Relaxed structures from a DFT study of the reaction SbH3(g) → SbH2* + H* (dissociative adsorption) at the two atoms of one dimer (bare Ge and bare Ge) on otherwise Cl-covered Ge(001)-2×1

They can include metastable forms and reference structures, such as a clean host or a free molecule. Learned potentials proposed many of the starting structures, and made any amorphous part.

A slab (Cl14Ge112H35Sb), relaxed in r2SCAN+rVV10 with the first 64 atoms held:
162
Lattice="16.001 0 0 0 16.001 0 0 0 25" pbc="T T F"
H 2 0.829 6
H 6 0.829 6
H 10.001 0.829 6
H 14.001 0.829 6
H 2 3.171 6
H 6 3.171 6
H 10.001 3.171 6
H 14.001 3.171 6
H 2 4.829 6
H 6 4.829 6
H 10.001 4.829 6
H 14.001 4.829 6
H 2 7.171 6
H 6 7.171 6
H 10.001 7.171 6
H 14.001 7.171 6
H 2 8.83 6
H 6 8.83 6
H 10.001 8.83 6
H 14.001 8.83 6
H 2 11.172 6
H 6 11.172 6
H 10.001 11.172 6
H 14.001 11.172 6
H 2 12.83 6
H 6 12.83 6
H 10.001 12.83 6
H 14.001 12.83 6
H 2 15.172 6
H 6 15.172 6
H 10.001 15.172 6
H 14.001 15.172 6
Ge 2 2 7
Ge 6 2 7
Ge 10.001 2 7
Ge 14.001 2 7
Ge 2 6 7
Ge 6 6 7
Ge 10.001 6 7
Ge 14.001 6 7
Ge 2 10.001 7
Ge 6 10.001 7
Ge 10.001 10.001 7
Ge 14.001 10.001 7
Ge 2 14.001 7
Ge 6 14.001 7
Ge 10.001 14.001 7
Ge 14.001 14.001 7
Ge 0 2 8.414
Ge 4 2 8.414
Ge 8.001 2 8.414
Ge 12.001 2 8.414
Ge 0 6 8.414
Ge 4 6 8.414
Ge 8.001 6 8.414
Ge 12.001 6 8.414
Ge 0 10.001 8.414
Ge 4 10.001 8.414
Ge 8.001 10.001 8.414
Ge 12.001 10.001 8.414
Ge 0 14.001 8.414
Ge 4 14.001 8.414
Ge 8.001 14.001 8.414
Ge 12.001 14.001 8.414
Ge 4.031 0 9.824
Ge 7.978 0 9.824
Ge 12.028 0 9.824
Ge 15.975 0 9.821
Ge 4.029 4 9.823
Ge 7.98 4.001 9.826
Ge 12.026 3.999 9.824
Ge 15.964 4.002 9.825
Ge 4.024 8 9.819
Ge 7.977 8.001 9.815
Ge 12.032 8 9.82
Ge 15.966 8.001 9.818
Ge 4.029 12 9.823
Ge 7.98 12 9.826
Ge 12.026 12.002 9.823
Ge 15.964 11.999 9.825
Ge 10 8 11.149
Ge 2.001 0 11.16
Ge 10.002 0 11.168
Ge 1.997 3.997 11.153
Ge 10.004 4.006 11.173
Ge 1.994 8 11.151
Ge 1.997 12.003 11.154
Ge 10.005 11.996 11.172
Ge 6.005 0 11.312
Ge 14.004 0 11.308
Ge 6.006 4 11.309
Ge 13.99 4.012 11.319
Ge 6.001 8.001 11.294
Ge 14.004 8 11.311
Ge 6.006 12.002 11.309
Ge 13.991 11.989 11.319
Ge 2 2 12.536
Ge 10.006 2.001 12.545
Ge 1.988 5.999 12.525
Ge 10.031 6.016 12.539
Ge 1.989 10.001 12.526
Ge 10.033 9.985 12.537
Ge 2 14 12.536
Ge 10.006 14 12.545
Ge 6.008 2.001 12.769
Ge 13.998 2.001 12.761
Ge 6.007 6.011 12.756
Ge 13.95 6.011 12.781
Ge 6.006 9.991 12.756
Ge 13.951 9.99 12.78
Ge 6.007 14 12.77
Ge 13.999 14 12.761
Ge 0.087 2.001 14.078
Ge 3.914 1.998 14.077
Ge 8.093 2.004 14.093
Ge 11.92 2.01 14.089
Ge 0.066 5.993 14.057
Ge 3.908 5.997 14.059
Ge 8.104 6.023 14.061
Ge 11.884 6.177 14.141
Ge 11.886 9.825 14.14
Ge 0.067 10.007 14.058
Ge 3.909 10.003 14.061
Ge 8.106 9.979 14.057
Ge 0.087 14 14.077
Ge 3.914 14.002 14.077
Ge 8.093 13.999 14.094
Ge 11.92 13.991 14.089
Ge 0.738 -0.001 15.331
Ge 3.259 0 15.333
Ge 8.754 0.001 15.343
Ge 11.277 0 15.341
Ge 0.736 4.006 15.328
Ge 3.26 4.004 15.322
Ge 8.792 4.023 15.293
Ge 11.314 4.07 15.273
Ge 0.707 8 15.3
Ge 3.223 8 15.289
Ge 8.943 8.002 15.267
Ge 11.316 11.931 15.272
Ge 0.736 11.994 15.328
Ge 3.26 11.997 15.322
Ge 8.794 11.977 15.29
Ge 11.485 8.002 15.853
Cl 4.031 4.035 17.34
Cl 11.976 4.061 17.335
Cl 3.932 7.993 17.348
Cl 15.974 8 17.329
Cl 11.975 11.939 17.335
Cl 4.032 11.964 17.34
Cl 0.006 -0.001 17.356
Cl 3.994 0 17.358
Cl 8.015 -0.001 17.368
Cl 12.001 0 17.369
Cl 0.015 4.007 17.358
Cl 8.099 4.116 17.357
Cl 8.107 11.875 17.356
Cl 0.015 11.993 17.358
Sb 7.654 8.023 17.636
H 6.702 6.697 18.038
H 6.644 9.319 17.988
H 8.731 8.07 18.932

A slab (Cl14Ge112H35Sb), relaxed in r2SCAN+rVV10 with the first 64 atoms held:
162
Lattice="16.001 0 0 0 16.001 0 0 0 25" pbc="T T F"
H 2 0.829 6
H 6 0.829 6
H 10.001 0.829 6
H 14.001 0.829 6
H 2 3.171 6
H 6 3.171 6
H 10.001 3.171 6
H 14.001 3.171 6
H 2 4.829 6
H 6 4.829 6
H 10.001 4.829 6
H 14.001 4.829 6
H 2 7.171 6
H 6 7.171 6
H 10.001 7.171 6
H 14.001 7.171 6
H 2 8.83 6
H 6 8.83 6
H 10.001 8.83 6
H 14.001 8.83 6
H 2 11.172 6
H 6 11.172 6
H 10.001 11.172 6
H 14.001 11.172 6
H 2 12.83 6
H 6 12.83 6
H 10.001 12.83 6
H 14.001 12.83 6
H 2 15.172 6
H 6 15.172 6
H 10.001 15.172 6
H 14.001 15.172 6
Ge 2 2 7
Ge 6 2 7
Ge 10.001 2 7
Ge 14.001 2 7
Ge 2 6 7
Ge 6 6 7
Ge 10.001 6 7
Ge 14.001 6 7
Ge 2 10.001 7
Ge 6 10.001 7
Ge 10.001 10.001 7
Ge 14.001 10.001 7
Ge 2 14.001 7
Ge 6 14.001 7
Ge 10.001 14.001 7
Ge 14.001 14.001 7
Ge 0 2 8.414
Ge 4 2 8.414
Ge 8.001 2 8.414
Ge 12.001 2 8.414
Ge 0 6 8.414
Ge 4 6 8.414
Ge 8.001 6 8.414
Ge 12.001 6 8.414
Ge 0 10.001 8.414
Ge 4 10.001 8.414
Ge 8.001 10.001 8.414
Ge 12.001 10.001 8.414
Ge 0 14.001 8.414
Ge 4 14.001 8.414
Ge 8.001 14.001 8.414
Ge 12.001 14.001 8.414
Ge 4.029 0 9.823
Ge 7.978 0 9.825
Ge 12.029 0 9.823
Ge 15.972 0 9.823
Ge 4.027 4.001 9.823
Ge 7.978 4.001 9.826
Ge 12.026 4.002 9.828
Ge 15.964 4.002 9.826
Ge 4.023 7.999 9.818
Ge 7.977 8 9.815
Ge 12.037 7.999 9.819
Ge 15.967 8.001 9.82
Ge 4.027 12.001 9.822
Ge 7.979 12.001 9.824
Ge 12.032 12.001 9.823
Ge 15.966 12 9.826
Ge 10.004 7.997 11.144
Ge 2 0 11.159
Ge 10.005 0 11.166
Ge 1.996 3.999 11.155
Ge 10.001 4.006 11.175
Ge 1.996 8 11.152
Ge 1.998 12.002 11.156
Ge 10.008 12.003 11.164
Ge 6.003 0 11.308
Ge 14.001 0 11.311
Ge 6.004 3.999 11.308
Ge 13.993 4.013 11.323
Ge 5.999 7.998 11.291
Ge 14.005 8 11.316
Ge 6.004 12.003 11.304
Ge 13.996 11.988 11.322
Ge 1.999 2.001 12.534
Ge 10.008 1.999 12.544
Ge 1.992 6 12.528
Ge 10.032 6.019 12.546
Ge 1.996 10 12.528
Ge 10.051 9.988 12.521
Ge 2 14 12.534
Ge 10.009 14 12.544
Ge 6 9.992 12.745
Ge 6.004 2 12.766
Ge 13.996 2.001 12.765
Ge 6.002 6.009 12.755
Ge 13.96 6.011 12.789
Ge 13.963 9.989 12.787
Ge 6.003 14.001 12.764
Ge 13.996 13.998 12.765
Ge 8.107 9.988 14.023
Ge 0.086 2 14.075
Ge 3.912 2 14.076
Ge 8.092 2 14.082
Ge 11.917 2.014 14.095
Ge 0.077 6.003 14.068
Ge 3.91 5.997 14.062
Ge 8.09 6.015 14.074
Ge 11.891 6.169 14.144
Ge 11.893 9.831 14.139
Ge 0.08 9.997 14.066
Ge 3.914 10.004 14.063
Ge 0.087 14 14.075
Ge 3.913 14.002 14.076
Ge 8.09 14.001 14.081
Ge 11.916 13.987 14.097
Ge 8.999 8.014 15.177
Ge 0.738 0 15.33
Ge 3.259 0.001 15.331
Ge 8.747 -0.001 15.338
Ge 11.27 0.001 15.341
Ge 0.736 4.006 15.324
Ge 3.257 4.003 15.324
Ge 8.776 4.011 15.302
Ge 11.3 4.07 15.288
Ge 0.741 8 15.326
Ge 3.268 8 15.31
Ge 11.296 11.928 15.284
Ge 0.737 11.994 15.323
Ge 3.259 11.999 15.324
Ge 8.773 11.976 15.277
Ge 11.495 8.003 15.848
H 7.884 8.183 16.613
Cl 3.998 4.016 17.349
Cl 8.001 4.051 17.328
Cl 4.091 7.999 17.319
Cl 15.994 8.001 17.35
Cl 7.965 11.85 17.298
Cl 0.003 11.995 17.348
Cl 3.999 11.982 17.35
Cl 0.003 -0.001 17.353
Cl 3.998 0.001 17.353
Cl 11.99 -0.001 17.371
Cl 0.006 4.004 17.351
Cl 11.959 4.068 17.35
Cl 11.935 11.919 17.354
Cl 8.006 15.984 17.362
H 9.51 9.126 18.27
H 8.852 6.789 18.422
Sb 8.027 8.289 18.408

A slab (Cl14Ge112H35Sb), relaxed in r2SCAN+rVV10 with the first 64 atoms held:
162
Lattice="16.001 0 0 0 16.001 0 0 0 25" pbc="T T F"
H 2 0.829 6
H 6 0.829 6
H 10.001 0.829 6
H 14.001 0.829 6
H 2 3.171 6
H 6 3.171 6
H 10.001 3.171 6
H 14.001 3.171 6
H 2 4.829 6
H 6 4.829 6
H 10.001 4.829 6
H 14.001 4.829 6
H 2 7.171 6
H 6 7.171 6
H 10.001 7.171 6
H 14.001 7.171 6
H 2 8.83 6
H 6 8.83 6
H 10.001 8.83 6
H 14.001 8.83 6
H 2 11.172 6
H 6 11.172 6
H 10.001 11.172 6
H 14.001 11.172 6
H 2 12.83 6
H 6 12.83 6
H 10.001 12.83 6
H 14.001 12.83 6
H 2 15.172 6
H 6 15.172 6
H 10.001 15.172 6
H 14.001 15.172 6
Ge 2 2 7
Ge 6 2 7
Ge 10.001 2 7
Ge 14.001 2 7
Ge 2 6 7
Ge 6 6 7
Ge 10.001 6 7
Ge 14.001 6 7
Ge 2 10.001 7
Ge 6 10.001 7
Ge 10.001 10.001 7
Ge 14.001 10.001 7
Ge 2 14.001 7
Ge 6 14.001 7
Ge 10.001 14.001 7
Ge 14.001 14.001 7
Ge 0 2 8.414
Ge 4 2 8.414
Ge 8.001 2 8.414
Ge 12.001 2 8.414
Ge 0 6 8.414
Ge 4 6 8.414
Ge 8.001 6 8.414
Ge 12.001 6 8.414
Ge 0 10.001 8.414
Ge 4 10.001 8.414
Ge 8.001 10.001 8.414
Ge 12.001 10.001 8.414
Ge 0 14.001 8.414
Ge 4 14.001 8.414
Ge 8.001 14.001 8.414
Ge 12.001 14.001 8.414
Ge 4.03 0 9.825
Ge 7.977 0 9.825
Ge 12.028 0 9.824
Ge 15.975 0 9.821
Ge 4.028 4 9.824
Ge 7.976 4.002 9.827
Ge 12.024 3.999 9.824
Ge 15.965 4.001 9.825
Ge 4.025 8 9.82
Ge 7.976 8.001 9.817
Ge 12.033 8 9.82
Ge 15.969 8.001 9.819
Ge 4.029 12 9.824
Ge 7.977 12 9.827
Ge 12.026 12.001 9.823
Ge 15.967 11.999 9.825
Ge 10.001 8.002 11.149
Ge 10.003 0.002 11.167
Ge 1.997 3.996 11.154
Ge 10 4.004 11.171
Ge 1.997 7.999 11.154
Ge 1.999 12.001 11.156
Ge 10.002 12 11.17
Ge 2.001 15.999 11.159
Ge 6.005 0 11.313
Ge 14.004 0 11.307
Ge 6.003 4.002 11.313
Ge 13.99 4.009 11.315
Ge 6.001 8.001 11.298
Ge 14.005 8 11.309
Ge 6.003 11.998 11.314
Ge 13.992 11.992 11.314
Ge 1.999 1.999 12.535
Ge 10.004 2.002 12.547
Ge 1.993 5.997 12.527
Ge 10.034 6.017 12.539
Ge 1.997 9.999 12.531
Ge 10.036 9.989 12.537
Ge 2.001 13.999 12.536
Ge 10.007 14.002 12.544
Ge 6.005 2.002 12.772
Ge 13.997 2 12.761
Ge 5.999 6.013 12.764
Ge 13.953 6.007 12.774
Ge 6.001 9.988 12.765
Ge 13.956 9.994 12.772
Ge 6.005 13.999 12.771
Ge 13.999 14.001 12.759
Ge 0.065 5.99 14.049
Ge 0.067 10.008 14.05
Ge 0.086 2 14.075
Ge 3.911 1.999 14.077
Ge 8.092 2.006 14.094
Ge 11.919 2.012 14.089
Ge 3.903 6.001 14.075
Ge 8.096 6.012 14.07
Ge 11.893 6.167 14.137
Ge 11.897 9.834 14.133
Ge 3.907 9.994 14.082
Ge 8.101 9.987 14.068
Ge 0.087 13.999 14.076
Ge 3.912 14 14.079
Ge 8.093 13.999 14.091
Ge 11.922 13.992 14.087
Ge 9.031 8 15.162
Ge 0.736 -0.001 15.33
Ge 3.257 -0.001 15.333
Ge 8.751 0.001 15.341
Ge 11.275 0.001 15.34
Ge 0.732 4.005 15.325
Ge 3.254 4 15.327
Ge 8.792 4.019 15.307
Ge 11.313 4.069 15.282
Ge 0.692 7.998 15.289
Ge 3.205 7.995 15.317
Ge 11.32 11.934 15.275
Ge 0.733 11.992 15.326
Ge 3.256 11.997 15.328
Ge 8.801 11.985 15.296
Ge 11.515 8.004 15.837
H 8.248 7.98 16.773
Cl 0 4.007 17.35
Cl 4.008 4.008 17.348
Cl 11.985 4.063 17.339
Cl 15.913 7.998 17.301
Cl 11.982 11.936 17.336
Cl 4.015 11.977 17.349
Cl 0.003 -0.001 17.353
Cl 8.013 -0.001 17.365
Cl 12.001 0 17.366
Cl 8.068 4.114 17.35
Cl 3.825 7.964 17.39
Cl 8.099 11.912 17.353
Cl 0.004 11.99 17.352
Cl 3.991 15.999 17.358
H 6.465 9.253 17.893
H 6.747 6.879 18.349
Sb 7.731 8.271 18.477
